La4Ir3Sn [Pmm2], at 3 GPa by DFT-PBEsol → N(E) within ~0.2 eV of E_F 0.636 states/eV per atom
rock-salt HfC by DFT (r2SCAN) → N(E) within ~0.2 eV of E_F 0.116 states/eV per atom
hexagonal TiCoSi [P-62m] by DFT (r2SCAN) → N(E) within ~0.2 eV of E_F 0.656 states/eV per atom
1T-SiTe2 by HISS (remark: doubtful: the k-mesh, or the interpolation on it, may be too coarse) → N(E) within ~0.2 eV of E_F 0.272 states/eV per atom, mean Fermi velocity ⟨v_F⟩ 5.439 10⁵ m/s
hexagonal Co3Si [P63/mmc] by v2-sregTM → N(E) within ~0.2 eV of E_F 0.949 states/eV per atom
tetragonal Ca3ScAu4 [P4/mmm], (001)-plane biaxial strain: -4.5%, cell clamped out of plane by vdW-DF-cx → N(E) within ~0.2 eV of E_F 0.650 states/eV per atom
monoclinic TiTaNiAl5 [P2] by DFT (r2SCAN) → N(E) within ~0.2 eV of E_F 0.616 states/eV per atom
monoclinic HfNb4N5 [C2/m] by WC → N(E) within ~0.2 eV of E_F 0.374 states/eV per atom
hexagonal NbCrPt6 [P-6m2] by HISS → N(E) within ~0.2 eV of E_F 0.423 states/eV per atom, spin polarization near E_F -13.56 %, highest spin moment of any atom 3.530 Bohr magnetons
Zr2InN MAX phase, biaxially strained by +1.6% in the (0001) plane by hybrid DFT (HSE06) → N(E) within ~0.2 eV of E_F 0.353 states/eV per atom, average in-plane stress (σ_xx + σ_yy)/2 (tensile > 0) 4.233 GPa
orthorhombic HfVCr2N2 [Amm2] by v2-sregTM → N(E) within ~0.2 eV of E_F 0.756 states/eV per atom, spin polarization near E_F -3.06 %, highest spin moment of any atom 1.138 Bohr magnetons
Sc2InSe [R-3m], +1.5% uniaxial strain along [11-20] by DFT-PBEsol → N(E) within ~0.2 eV of E_F 0.554 states/eV per atom, mean Fermi velocity ⟨v_F⟩ 3.808 10⁵ m/s, strain energy 1.048 meV/atom, σ (uniaxial, tension positive) 1.015 GPa
orthorhombic CuAg5 [Cmmm], biaxially strained by -1.5% in the (001) plane by DFT-PBEsol (remark: doubtful: the k-mesh, or the interpolation on it, may be too coarse) → N(E) within ~0.2 eV of E_F 0.276 states/eV per atom
monoclinic Ba3In2Bi4 [C2/m] by DFT-PBEsol → N(E) within ~0.2 eV of E_F 0.278 states/eV per atom
hexagonal ScMnSnN [P-6m2] by DFT-PBEsol → N(E) within ~0.2 eV of E_F 0.468 states/eV per atom, spin polarization near E_F -32.96 %, highest spin moment of any atom 2.981 Bohr magnetons
cubic HfZrIr6B [F-43m] by DFT (r2SCAN) → N(E) within ~0.2 eV of E_F 0.366 states/eV per atom
cubic RhCo7 [Fm-3m], biaxially strained by +3% in the (001) plane by SOGGA → N(E) within ~0.2 eV of E_F 1.242 states/eV per atom, spin polarization near E_F -64.30 %, highest spin moment of any atom 1.804 Bohr magnetons
rhombohedral PtAu2AgIn2 [R3m], P = 4.5 GPa by WC → N(E) within ~0.2 eV of E_F 0.378 states/eV per atom
tetragonal Ir8Ag [I4/mmm] by DFT (LDA) → N(E) within ~0.2 eV of E_F 1.175 states/eV per atom
rhombohedral AuCuSO [R3m], constrained to the LaCuSO lattice by DFT-PBEsol → N(E) within ~0.2 eV of E_F 0.639 states/eV per atom, mean Fermi velocity ⟨v_F⟩ 2.956 10⁵ m/s
V2RuPt3Si4 [P-4m2], at 15 GPa by DFT (LDA) → N(E) within ~0.2 eV of E_F 0.632 states/eV per atom, spin polarization near E_F 61.86 %, highest spin moment of any atom 0.596 Bohr magnetons
Zr2Te [P63/mmc] by BLYP → N(E) within ~0.2 eV of E_F 0.569 states/eV per atom
orthorhombic LuMn2B6 [Immm] by DFT-PBEsol → N(E) within ~0.2 eV of E_F 0.403 states/eV per atom, spin polarization near E_F 16.69 %, highest spin moment of any atom 0.551 Bohr magnetons
hexagonal WC, under uniaxial strain of +3% in the [11-20] direction by hybrid DFT (HSE06) → N(E) within ~0.2 eV of E_F 0.092 states/eV per atom, strain energy 19.19 meV/atom, σ (uniaxial, tension positive) 18.73 GPa
trigonal MoCoGaC [P-3m1] by DFT (LDA) → N(E) within ~0.2 eV of E_F 0.434 states/eV per atom
PtCd8 [I4/mmm] by DFT-PBEsol → N(E) within ~0.2 eV of E_F 0.337 states/eV per atom
orthorhombic AuGe4 [Ccce], (010)-plane biaxial strain: +2.4%, cell clamped out of plane by DFT-PBEsol → N(E) within ~0.2 eV of E_F 0.406 states/eV per atom, strain energy 11.80 meV/atom, average in-plane stress (σ_xx + σ_yy)/2 (tensile > 0) 3.902 GPa
tetragonal Pd5PbAs [P4/mmm], biaxially strained by -1.6% in the (001) plane by AM05 (remark: doubtful) → N(E) within ~0.2 eV of E_F 0.368 states/eV per atom
cubic PuSi3 [Pm-3m] by DFT-PBEsol (remark: not the ground state; doubtful) → N(E) within ~0.2 eV of E_F 1.563 states/eV per atom
tetragonal MnRh2In [P4/mmm], biaxially strained by +1% in the (001) plane by DFT (r2SCAN) → N(E) within ~0.2 eV of E_F 0.390 states/eV per atom, mean Fermi velocity ⟨v_F⟩ 4.581 10⁵ m/s, spin polarization near E_F 35.71 %, highest spin moment of any atom 4.071 Bohr magnetons, strain energy 2.220 meV/atom, average in-plane stress (σ_xx + σ_yy)/2 (tensile > 0) 2.340 GPa
trigonal Ir7RhNi2 [P3m1], +3% axial strain along [0001] at fixed cross-section by hybrid DFT (HSE06) (remark: doubtful: the average over energy may be far from the value at the Fermi level itself, and can even change the other way) → N(E) within ~0.2 eV of E_F 0.923 states/eV per atom
MgTi3Pt4 [R-3m], on the lattice of MgTi3Co4 by v2-sregTM → N(E) within ~0.2 eV of E_F 0.743 states/eV per atom